Simulation summary

With DFT-r2SCAN, we obtain for interstitial O at the Si-core 90° Lomer dislocation in cubic CSi (F-43m) (Burgers vector 1/2⟨110⟩, line along ⟨110⟩, glide plane (001), core structure: 5/7 ring, one defect per 12.3 Å of line) (remark: the crystal between the cell's cores is strongly sheared) a nearest-neighbour distance of O in the bulk, charge state 0 of 1.40 angstrom, a Lowdin charge of O, bulk defect in charge state 0 of -0.58 e and a ΔV_rel (bulk, q = 0) of 10.3 Å^3.